Ag2 H6 Sn1 [P-3m1, trigonal] was studied in OFR2, where its density of states within about 0.2 eV of the Fermi level equals 0.108 states/eV per atom.

Pb2Zn2S3Se [P3m1] was studied in HSE06, where its computed smallest direct gap equals 2.188 eV.

Within r²SCAN, Au1 Sn1 [R-3m, rhombohedral] (remark: doubtful) is found to have a shortest distance from Au to another atom of 2.853 Å.

Within PET-OMAD-S (machine-learned potential), Ga1 Si3 Sr2 [Pmm2, orthorhombic] is found to have a lowest optical phonon at the zone centre (negative if imaginary) of -28.07 cm⁻¹.

Within PBEsol, Sc2 Se2 Te1 [Immm, orthorhombic] is found to have a lowest optical phonon at the zone centre (negative if imaginary) of 48.09 cm⁻¹.

MgHfN2 [R-3m] (at 2.5 GPa) was studied in PBEsol, where its lowest optical phonon at the zone centre (negative if imaginary) equals 166.8 cm⁻¹.

NaLiBe2Bi2 [P-3m1] was studied in PET-OMAD-S (machine-learned potential) (remark: without LO-TO splitting), where its top optical phonon equals 427 cm-1.

Within HSE06, As1 Cu1 S1 [P-3m1, trigonal] (lattice fixed to that of CuAsSe) (remark: without LO-TO splitting) is found to have a top optical phonon of 432 cm-1.

Within r²SCAN, As1 I1 Ra2 [R-3m, rhombohedral] is found to have a lattice constant a of 4.982 Å, a lattice constant c of 25.79 Å, a density of 5.877 g/cm³, a mean distance to the nearest neighbour of 3.486 Å, a shortest distance from As to its first shell of neighbours of 3.367 Å and a longest distance from As to its first shell of neighbours of 3.367 Å.

Ca1 Mg2 Te3 [P-3m1, trigonal] was studied in MACE-MPA-0+D3(BJ) (machine-learned potential), where its energy of formation equals -1.11 eV/atom.

Within LDA, ScAgCuSi [F-43m] is found to have a lowest optical phonon at the zone centre (negative if imaginary) of 112.7 cm⁻¹.

Within GFN1-xTB (tight binding), InGa3AlP5 [R3m] (remark: without LO-TO splitting) is found to have a top optical phonon of 391 cm-1.